Calculated properties

We ran r2SCAN ΔSCF on a Zn atom (with a share of the trapped electrons; neighbours O at 1.94, 2.08 and 2.15 Å; nearest metal Zn at 2.46 Å; 4.96 Å from the defect) at interstitial H (charge -1; as a hydroxyl; nearest metals Zn at 2.4 Å, Zn at 2.4 Å, Zn at 2.7 Å, Zn at 2.9 Å and Ga at 3.3 Å) in Ga-Zn-O in the amorphous phase (Ga:Zn at. ratio 1:2) (remark: not checked against measurements; a learned potential made the glass; metals trap two of the electrons, and in HSE06 such forms are almost never as stable as charge +1; includes a lasting rearrangement of the glass; without the cell's charged background, about 0.2 eV higher per unit of positive charge) and found that its Zn 2p core-level shift (CLS) from the mean Zn binding energy in the pristine film is 0.10 eV. We ran r2SCAN+rVV10 on lone cesium atom on a free-standing one-layer GaSe membrane with one missing Se atom in the top face (landing site for approach from below) (remark: this method missed its lab check) and found that its atom height above the monolayer mid-plane is -5.18 angstrom. When a Ga atom (bonded to 4 O and 1 H; to 4 O without the defect; 1.76 Å from the defect) at interstitial H (charge -1; as H on metal; nearest metals Ga at 1.7 Å, Ga at 1.8 Å, Ga at 2.7 Å, Ga at 3.2 Å and Ga at 3.2 Å) in amorphous In-Ga oxide (In:Ga = 1:5) is calculated with LAK on r2SCAN geometries (remark: such values missed their lab check; a learned potential made the glass; usually not the lowest form at this charge), the C_Q(⁷¹Ga) is 19.1 MHz. When the etch step CHF3(g) → CHF2 (on 1 Ge) + F (on 1 Si) (CHF3 breaking its C-F bond) on clean Si0.5Ge0.5(100) p(2×2) with asymmetric dimers (cell area 1.22 nm²) is calculated with r2SCAN+rVV10 (remark: not checked against measurements; one random arrangement of the alloy), the E_ads = E(surface + reactant) − E(surface) − E(reactant) is -0.26 eV and the E_rxn (product minus isolated reactants) is -2.20 eV. When an O vacancy with added F (charge 0; spin moment 1 μB; 1.0 Å into the amorphous SiO2 from the interface at the Ga face (0001) of GaN; nearest its centre are F at 0.0 Å, Si at 1.7 Å and Ga at 2.1 Å) in a stack of SiO2 on the polar planes of GaN is calculated with PBEsol on HSE06 geometries (remark: atoms' shifts narrowly missed their lab check; one small model of the interface), the initial-state N 1s binding energy shift due to the defect, for a single atom 3.0 Å from the defect centre is 0.06 eV, the initial-state O 1s binding energy shift due to the defect, for a single atom 3.2 Å from the defect centre is 0.06 eV, the initial-state Ga 2p binding energy shift due to the defect, for a single atom 3.3 Å from the defect centre is 0.01 eV, the initial-state Si 2p binding energy shift due to the defect, for a single atom 3.5 Å from the defect centre is 0.11 eV, the initial-state Ga 2p binding energy shift due to the defect, for a single atom 3.5 Å from the defect centre is 0.23 eV and the initial-state N 1s binding energy shift due to the defect, for a single atom 3.5 Å from the defect centre is 0.09 eV. We ran r2SCAN meta-GGA on Ar at the Σ11 (332)[1-10] symmetric tilt grain boundary in bcc Mo (substituting for Mo 2.0 Å from the boundary plane, one solute atom per 0.93 nm²) (remark: this method missed its lab check) and found that its impurity segregation energy with respect to the substitutional position in bulk Mo (negative = attractive) is -1.55 eV. We ran HSE06 on r2SCAN geometries on an In atom (with a share of the trapped electrons; neighbours O at 2.07, 2.16 and 2.23 Å; nearest metal Ga at 2.64 Å; 1.25 Å from the defect) at an O vacancy (charge 0; the missing O was bonded to 1 In, 1 Ga and 1 Zn; nearest metals In at 1.3 Å, Ga at 1.7 Å, Zn at 3.2 Å, In at 3.4 Å and Zn at 3.5 Å) in amorphous In-Ga-Zn oxide (In:Ga:Zn = 1:2:1) (remark: such values missed their lab check, which had only other elements; a learned potential made the glass; includes a lasting rearrangement of the glass) and found that its ¹¹⁵In quadrupolar coupling constant C_Q is -417 MHz and its asymmetry parameter η of the electric field gradient tensor is 0.74. When the oxidative addition reaction Pt(CH2CHCH2)2 + HBr → PtH(CH2CHCH2)2Br in the gas phase is calculated with ωB97M-V//ωB97X-D3(BJ) (remark: this method missed its lab check on transition metals' reaction enthalpies; the path may end in a higher isomer of the product), the molar reaction enthalpy ΔrH at T = 298 K is -4.9 kJ/mol, the Gibbs free energy of reaction at 100 °C and 1 bar is 49.7 kJ/mol, the Gibbs free energy of reaction at 200 °C and 1 bar is 64.7 kJ/mol, the Gibbs free energy of reaction at 300 °C and 1 bar is 79.8 kJ/mol and the Gibbs free energy of reaction at 400 °C and 1 bar is 94.9 kJ/mol. When F bound to the Ta vacancy in Ta5N6 (P63/mcm, hexagonal) (lowest-energy Ta site, F coordinated by 2 Ta and 4 N) is calculated with RPBE on rescaled r2SCAN geometries (remark: not checked against measurements; the real crystal is probably full of vacancies, unlike this ideal one; includes the vacancy's move to another kind of site; a site further from the vacancy may bind it more), the binding energy Eb between the vacancy and the F interstitial (zero-point vibrations omitted, positive if binding is favourable) is 0.25 eV and the zero-point-corrected vacancy binding energy E_bind of interstitial F (ZPE from r2SCAN, positive when binding is favorable) is 0.24 eV. When Si-H bond breaking of SiH2(GeH3)-H, modeling SiGe, by HF together with H3O⁺ in aqueous medium (3 additional explicit water molecules, 1 M preassociated etchant, direct pathway without adduct formation) is calculated with PBE0-D3(BJ)/SMD//B3LYP-D4 (remark: this method missed its lab check), the ΔG‡(25 °C, largest rise from reactants or any earlier minimum) is 94.3 kJ/mol and the log10 of the reaction rate per bond in 1/s from the Eyring equation at 25 °C with the preassociated etchant complex at 1 M is -3.7. When the reaction Hf* + 4 F* + NH3(g) → Hf vacancy + HfF3(NH2)(g) + HF(g) at a top Hf atom (originally bonded to 6 F; already out on the surface, 6.3 Å from its lattice site) on fluorinated monoclinic HfO2(-111) surface at a F coverage of 18.3 nm⁻² (reconstructed surface, 1.31 nm² cell) is calculated with ωB97M-V//r2SCAN+rVV10 (remark: r2SCAN+rVV10 missed its lab check on which materials etch; the surface has many rebuilt forms, and lower ones may exist; the surface is metastable, as it has a lower form), the overall reaction energy per atom removed is 3.73 eV. When the etch step (*N)SiF3 + HF(g) → *NH + SiF4(g) (HF breaking the last Si-N back bond; once the site has reacted with 2 HF; the site also has a dative bond to *NH2) on β-Si3N4(10-10) slab capped with 4.5 NH2/nm² and 4.5 NH/nm² (cell area 1.32 nm²) is calculated with RPBE//r2SCAN+rVV10 (remark: not checked against measurements), the E_ads = E(surface + reactant) − E(surface) − E(reactant) is -0.48 eV, the ΔE_rxn with reactants and products at infinite separation is -1.07 eV, the reaction energy from separated reactants to adsorbed products is -1.14 eV and the E_des of the gaseous product is 0.07 eV. When an O atom (bonded to 4 Zn at 1.93 to 2.04 Å) in In-Zn-O in the amorphous phase (In:Zn at. ratio 1:5) (pristine, quenched model 4) is calculated with r2SCAN with semicore states (remark: such values missed their lab check; a learned potential made the glass), the ¹⁷O C_Q is -2.30 MHz. When an O atom (bonded to 4 Zn; 3.06 Å from the defect) at interstitial H (charge -1; as H on metal; nearest metals Zn at 1.6 Å, Zn at 1.7 Å, Zn at 2.7 Å, In at 2.9 Å and Zn at 3.2 Å) in In-Zn-O in the amorphous phase (In:Zn at. ratio 1:3) is calculated with LAK on r2SCAN geometries (remark: such values missed their lab check; a learned potential made the glass; usually not the lowest form at this charge; includes a lasting rearrangement of the glass; the sign means little, as η is near 1), the ¹⁷O C_Q is 1.26 MHz. When the recoil ejection of SiCl from the surface of siloxane-reconstructed bare α-quartz SiO2(0001) after addition of HCl at 0.7 nm⁻² (outward momentum normal to the surface imparted to the entire SiCl moiety, attached via 3 Si–O bonds with its Si lying 1.94 Å beneath the topmost atom, 1.44 nm² simulation cell, 0 K) is calculated with r2SCAN+rVV10 on r2SCAN geometries (remark: not checked against measurements), the energy to remove a neutral SiCl fragment to infinity without any relaxation is 15.82 eV. We ran PBEsol ΔSCF on r2SCAN+rVV10 geometries on a C atom (bonded to 3 H and C; one of 2 alike) of intact adsorbed 3-hexyne on Cu(111) (clean surface) (adsorption density 0.67 nm⁻²) (remark: not checked against measurements) and found that its core-level C 1s binding-energy shift (relative to C bonded to 3 H and C in gaseous hexyne, after adding the adsorbate-free surface's work function) is -1.21 eV. We ran r2SCAN meta-GGA on a Si dangling bond (backed by three Si, a centre of the Pb family) with added Cl near the interface of SiO2 on Si0.75Ge0.25(110) strained to Si (0.8 Å into the Si0.75Ge0.25 from interface 2) (remark: one site in one model; the site was built around H, so may be tight; a lower structure may be missing; not checked against measurements) and found that its energy required to remove the Cl atom to a free neutral atom at fixed defect charge 0 is 3.05 eV, its chlorine binding energy referenced to the free atom (Fermi energy at the Si0.75Ge0.25 valence-band maximum, positive if favourable) is 3.05 eV, its BE w.r.t. free Cl atom (positive = bound, midgap EF in Si0.75Ge0.25) is 3.05 eV and its chlorine binding energy referenced to the isolated atom in the n-type limit (Fermi energy at the CBM of Si0.75Ge0.25, positive if favorable) is 3.05 eV. We ran r2SCAN meta-GGA on an O atom (bonded to 2 Ga and 1 Zn; to 1 In, 2 Ga and 1 Zn without the defect; 1.56 Å from the defect) at an O vacancy (charge +2; the missing O was bonded to 1 In, 2 Ga and 1 Zn; nearest metals In at 1.9 Å, Ga at 2.2 Å, Zn at 2.2 Å, Ga at 2.3 Å and Zn at 2.9 Å) in amorphous 2:1:1 indium-gallium-zinc oxide (remark: such values missed their lab check; a learned potential made the glass; the sign means little, as η is near 1) and found that its ¹⁷O C_Q is 3.95 MHz and its asymmetry parameter η of the electric field gradient tensor is 0.95. When an O atom (bonded to 3 In; 2.56 Å from the defect) at interstitial H (charge -1; as H on metal; nearest metals Zn at 1.7 Å, Zn at 1.7 Å, In at 3.2 Å, In at 3.2 Å and Zn at 3.5 Å) in amorphous In-Ga-Zn oxide (In:Ga:Zn = 2:1:2) is calculated with r2SCAN meta-GGA (remark: not checked against measurements; a learned potential made the glass; usually not the lowest form at this charge; without the cell's charged background, about 0.2 eV higher per unit of positive charge; with the core hole its sign may differ), the O 1s BE shift (initial state only) vs. mean O BE of the defect-free film is -0.41 eV and the O 1s binding energy shift in the initial-state approximation, relative to the same atom without the defect is -0.04 eV. We ran HSE06 on r2SCAN geometries on an O vacancy with one H 2.7 Å away (charge 0; as H on metal; the missing O was bonded to 1 In, 1 Ga and 1 Zn; the metals nearest to the vacant site are In at 2.0 Å, Zn at 2.1 Å, Zn at 2.3 Å, Zn at 3.1 Å and In at 3.2 Å) in amorphous InGaZnO4 (remark: not checked against measurements; a learned potential made the glass; the structure isn't a minimum in HSE06; it may ionize in a larger cell; this form is never the stable one in HSE06) and found that its second-moment width √M2 of the full In, Ga and H ESR hyperfine envelope is 544.1 mT, its rms EPR linewidth ΔB_rms (whole pattern, In, Ga and H hyperfine structure, top-contributing nucleus left out) is 34.0 mT and its unpaired-spin participation ratio relative to the cell size (about 170 atoms) is 0.035. We ran optB88-vdW//rev-vdW-DF2 on cleavage of hydrogen from surface-bound N(CH3)3, with CH3N(CH2)CH3 and H both staying adsorbed, on Ni2Al3(10-11) terminated by aluminum (remark: not checked against measurements) and found that its reaction energy for separately adsorbed reactants and products is -0.64 eV. We ran harmonic transition-state theory on r2SCAN+rVV10//rev-vdW-DF2 on the reaction SiHCl3* → SiHCl2* + Cl* on Si-terminated IrSi(011) (axes b < a < c) precovered with 19.1 Ir per nm² (1.57 nm² cell) (remark: the same calculation in rev-vdW-DF2 missed its lab check on clean surfaces' barriers; an adsorbed state may be short-lived; the surface itself rearranges; the saddle is mainly another motion than the bond's breaking) and found that its 300 °C reverse rate constant per site at unit coverages, log10(k/s⁻¹) is -2.7. We ran RPBE//rev-vdW-DF2 on dissociation of adsorbed AlI4 into AlI3* and I* on Al-terminated ZrAl3(110) (D0₂₃ structure) (remark: this method puts whole depositions too far uphill) and found that its reaction energy for separately adsorbed reactants and products is -1.14 eV. We ran binary-encounter-Bethe (BEB) theory on G0W0 levels//ωB97X-D3(BJ) on gaseous GaCl3(PMe3) (name: trichloro(trimethylphosphine)gallium) (remark: this method missed its lab check) and found that its total electron ionization (EI) cross-section maximum is 25.6 Å². We ran PW6B95-D3(BJ)//ωB97X-D3(BJ) on the exit-channel complex of the gas-phase TaBr5 + Si2Cl6 → Ta(SiCl3)Br4 + SiBrCl3 silylation (S = 0) (remark: not checked against measurements) and found that its enthalpy relative to the separated reactants at 298 K is -5.0 kJ/mol. We ran r2SCAN meta-GGA on vacancy-mediated migration of Sc in Ti2AlC (P63/mmc, hexagonal) (substituting for Al, as a complex with a vacant Al site) (remark: a structure wasn't relaxed in its final electronic state) and found that its QTAIM charge of Sc in the ground-state configuration is 0.86 e, its m_Sc, lowest-energy state is 0.24 Bohr magnetons, its relaxation volume in the lowest-energy state is 5.8 Å3, its nearest scandium-titanium separation in the lowest-energy state is 2.93 angstrom and its nearest scandium-aluminum separation in the lowest-energy state is 3.06 angstrom. We ran HSE06 on r2SCAN+rVV10 geometries on Li substituting for Al at the 180° domain wall on (10-10) in wurtzite AlN (IDB*-type inversion domain wall (zigzag), defect in the -2 charge state, areal defect density 1/185 Å⁻², flat-wall migration) (remark: not checked against measurements; uncorrected for its images' field, which can attract the wall) and found that its domain-wall step barrier through the defect, easier direction is 4.649 eV, its Ea for the wall step through the defect, harder direction is 5.107 eV, its overall energy barrier for the domain wall to pass the defect, easier direction is 6.214 eV and its largest overall uphill energy for the domain wall to get past the defect, harder of the two directions is 6.214 eV. We ran optB88-vdW//rev-vdW-DF2 on the reaction Ru(CH2CHCHCH2)(PhEt)* → Ru(CH2CHCHCH2)* + PhEt* on Ru(10-15) precovered with 11.8 H per nm² (1.69 nm² cell, PhEt: ethylbenzene) (remark: the same calculation in rev-vdW-DF2 missed its lab check on clean surfaces' barriers) and found that its transition-state energy referenced to the vapour-phase reactant is -2.67 eV. When a Co_Al center in rhombohedral lanthanum aluminium oxide (R-3c, rhombohedral) (net spin moment: 0 μB for charge 0, 1 μB for charge -1, metastable defect configuration for charge -1) is calculated with HISS (remark: a lower electronic state was found; a real capture probably passes through an excited state; such barriers missed their lab check, and real ones can be far lower), the Marcus barrier height for electron trapping at the defect with charge 0 is 0.26 eV, the ΔEb for hole capture, q = -1 (classical, from potential energy curves along the configuration coordinate) is 0.84 eV and the Marcus hole-capture barrier, q = -1 is 0.69 eV. When the reaction Cu(hfac)(vtms)* → Cu(hfac)* + vtms* on Al-terminated θ-CuAl2(001) precovered with 5.5 C2H5 per nm² (1.83 nm² cell, hfac: hexafluoroacetylacetonate, vtms: vinyltrimethylsilane, SiC5H12) is calculated with r2SCAN+rVV10//rev-vdW-DF2 (remark: the same calculation in rev-vdW-DF2 missed its lab check on clean surfaces' barriers; the surface itself rearranges; it may split as it lands; no saddle was found on the path), the energy of the highest point on the proposed path relative to the adsorbed reactant is 1.29 eV. When antipolar o-ZrO2 (Pbca) with Ce substituted at 12.5% of the cation sites (in-plane lattice fixed to the polar phase's (111) plane at -2% biaxial strain, most stable orientation of this phase, one Zr28Ce4O64 special quasirandom structure) is calculated with DFT (PBEsol) (remark: not checked against measurements), the relative energy (polar Pca2_1 film = 0) is -6.6 meV per formula unit. When F on O's site next to a vacancy of Si in Si2N2O (Cmc21) (charge -2, C1 symmetry) is calculated with r2SCAN meta-GGA, the length of the defect's F-Si bond is 1.579 angstrom and the net integrated spin magnetization is 1 Bohr magnetons.